r²SCAN+rVV10 on rescaled r²SCAN geometries gives O at a vacancy trap on the Al sublattice of NiAl (nickel monoaluminide) (Pm-3m) (O coordinated by 4 Al and 1 Ni, one Ni displaced from its site onto the Al sublattice, vacancy formation energy included, O referenced to O2 gas and removed Al to elemental Al) (remark: not checked against measurements) a solution energy (without zero-point energy) of 0.13 eV and a solution energy (with zero-point energy from r2SCAN) of 0.15 eV.

RPBE on r²SCAN geometries gives aluminum replacing tantalum in TaN (tantalum nitride) (P-6m2) (chemical-potential range limited by precipitation of the pure elements or by vacancies forming spontaneously, without other compounds as competing phases) (remark: not checked against measurements) a solution energy (Ta-rich, Al from bulk Al) of 2.33 eV and a solution energy (N-rich, Al from bulk Al) of 0.44 eV.

PBEsol on rescaled r²SCAN geometries gives the bound vacancy–oxygen pair in Zr (zirconium) (P63/mmc) (vacancy creation plus O insertion beside 5 Zr, H2O dissociating to supply O and give off H2) (remark: not checked against measurements; a site further from the vacancy may bind it more) a solution energy (without zero-point energy) of -0.93 eV and a solution energy (with zero-point energy from r2SCAN) of -1.15 eV.

r²SCAN predicts that germanium replacing copper in CuAl2 (copper dialuminide) (I4/mcm) (chemical-potential range limited by precipitation of the pure elements or by vacancies forming spontaneously, without other compounds as competing phases) (remark: not checked against measurements) has a solution energy (Cu-rich, Ge from bulk Ge) of 1.29 eV and a solution energy (Al-rich, Ge from bulk Ge) of 0.81 eV.

PBE0-D3(BJ) on r²SCAN+rVV10 geometries predicts that one N2 molecule in OSG network (SiCOH) of composition Si27C18O45H54 with 1.5 silicon atoms per CH3 group (site of lowest insertion energy in one supercell, nearest atom of the unperturbed glass 2.72 Å from its center, tightest contact N–H 2.64 Å) (remark: not checked against measurements; the glass is a bond-switching model) has a solution energy (from the free gas, negative if bound) of -0.22 eV.

PBEsol on r²SCAN geometries gives interstitially incorporated Ir in amorphous Pd80Si20 (largest-void insertion with ionic relaxation, mean of the per-site values) (remark: not checked against measurements; a learned potential made the glass) a solution energy (against bulk Ir) of 1.05 eV.

r²SCAN on r²SCAN+rVV10 geometries gives one H2O molecule in densified SiO2 glass (site of lowest insertion energy in one supercell, nearest atom of the unperturbed glass 2.16 Å from its center, tightest contact H–O 1.71 Å) (remark: not checked against measurements; the glass is a bond-switching model) a solution energy (from the free gas, negative if bound) of -0.37 eV.

PBEsol on r²SCAN geometries predicts that interstitially incorporated Li in amorphous Ru50Ta50 (largest-void insertion with ionic relaxation, mean of the per-site values) (remark: not checked against measurements; a learned potential made the glass) has a solution energy (against bulk Li) of 0.88 eV.

r²SCAN on r²SCAN+rVV10 geometries gives one H2O molecule in amorphous-phase Si4O5N2 (site of lowest insertion energy in one supercell, nearest atom of the unperturbed glass 2.66 Å from its center, tightest contact H–O 2.11 Å) (remark: not checked against measurements; a learned potential made the glass; for the intact gas, which may also react with the glass) a solution energy (from the free gas, negative if bound) of -0.48 eV.

RPBE on r²SCAN geometries gives Au on Ti's site in TiN (Fm-3m) (remark: not checked against measurements) a solution energy (against bulk Au and bulk Ti) of 7.93 eV.

optB86b-vdW on r²SCAN geometries gives interstitial ruthenium in Ti2N (dititanium nitride) (P42/mnm) (remark: not checked against measurements; a lower, disordered structure isn't counted) a solution energy (against bulk Ru) of 4.26 eV.

RPBE on rescaled r²SCAN geometries gives S trapped at a vacancy in Ir (Fm-3m) (S next to 8 Ir, including the vacancy's formation, S taken from H2S with release of H2) (remark: not checked against measurements) a solution energy (without zero-point energy) of 2.69 eV and a solution energy (with zero-point energy from r2SCAN) of 2.60 eV.

r²SCAN+rVV10 on r²SCAN geometries gives interstitially incorporated Ru in amorphous La2O3 (charge q = -1, E_F − E_VBM = E_g/2, mean of the per-cell minimum-energy sites) (remark: not checked against measurements; a learned potential made the glass; charge or spin leaves the guest in some cells; the glass settled further in some cells) a solution energy (against bulk Ru) of 3.31 eV and a solution energy (against a free Ru atom) of -3.36 eV.

PBE0-D3(BJ) on r²SCAN+rVV10 geometries predicts that one N2 molecule in a-SiC:H (42 at.% H, Si40C44H60) (site of lowest insertion energy in one supercell, nearest atom of the unperturbed glass 2.9 Å from its center, tightest contact N–H 2.61 Å) (remark: not checked against measurements; the glass is a bond-switching model) has a solution energy (from the free gas, negative if bound) of -0.32 eV.

r²SCAN predicts that interstitially incorporated Ru in amorphous La2Si2O7 (charge q = +3, E_F − E_VBM = E_g/2, mean of the per-cell minimum-energy sites) (remark: not checked against measurements; a learned potential made the glass; the glass settled further in some cells) has a solution energy (against bulk Ru) of 3.55 eV and a solution energy (against a free Ru atom) of -2.73 eV.

PBEsol on r²SCAN geometries gives interstitially incorporated Li in amorphous MgAl2O4 (charge q = +1, E_F − E_VBM = E_g/2, mean of the per-cell minimum-energy sites) (remark: not checked against measurements; a learned potential made the glass) a solution energy (against bulk Li) of -2.04 eV and a solution energy (against a free Li atom) of -3.72 eV.

PBEsol on r²SCAN geometries gives an extra Rh atom in amorphous Al2O3 (charge -1, Fermi level at mid-gap, mean over cells' lowest sites) (remark: not checked against measurements; a learned potential made the glass) a solution energy (against bulk Rh) of 3.91 eV and a solution energy (against a free Rh atom) of -2.77 eV.

PBEsol on r²SCAN geometries predicts that an extra In atom in amorphous SiO2 (charge +2, Fermi level at mid-gap, mean over cells' lowest sites) (remark: not checked against measurements; a learned potential made the glass) has a solution energy (against bulk In) of 3.76 eV and a solution energy (against a free In atom) of 1.04 eV.

PBEsol on r²SCAN geometries predicts that interstitially incorporated Rh in amorphous Ta4N (largest-void insertion with ionic relaxation, mean of the per-site values) (remark: not checked against measurements; a learned potential made the glass) has a solution energy (against bulk Rh) of -1.11 eV.

PBEsol on r²SCAN geometries gives Ru on N's site in VN (P-6m2) (rich limits set by the pure elements or spontaneous vacancies, ignoring other compounds) (remark: not checked against measurements) a solution energy (V-rich, Ru from bulk Ru) of 7.24 eV and a solution energy (N-rich, Ru from bulk Ru) of 10.00 eV.

RPBE on r²SCAN geometries gives palladium replacing aluminum in TiAl3 (titanium trialuminide) (I4/mmm) (lowest of the nonequivalent sites, elemental-reference or zero-vacancy-energy bounds for the rich limits, equilibrium with other compounds disregarded) (remark: not checked against measurements) a solution energy (Ti-rich, Pd from bulk Pd) of -0.75 eV and a solution energy (Al-rich, Pd from bulk Pd) of -0.23 eV.

r²SCAN predicts that silicon replacing tantalum in Ta4N5 (I4/m) (chemical-potential range limited by precipitation of the pure elements or by vacancies forming spontaneously, without other compounds as competing phases) (remark: not checked against measurements) has a solution energy (Ta-rich, Si from bulk Si) of 2.66 eV and a solution energy (N-rich, Si from bulk Si) of 0.70 eV.

optB86b-vdW on r²SCAN geometries predicts that Cu on Ni's site in NiSi (Pnma) (rich limits set by the pure elements or spontaneous vacancies, ignoring other compounds) (remark: not checked against measurements) has a solution energy (Ni-rich, Cu from bulk Cu) of 1.34 eV and a solution energy (Si-rich, Cu from bulk Cu) of 0.36 eV.

optB86b-vdW on r²SCAN geometries gives Al on B's site in TiB2 (P6/mmm) (rich limits set by the pure elements or spontaneous vacancies, ignoring other compounds) (remark: not checked against measurements; may not be converged with the cell's size) a solution energy (Ti-rich, Al from bulk Al) of 2.93 eV and a solution energy (B-rich, Al from bulk Al) of 4.57 eV.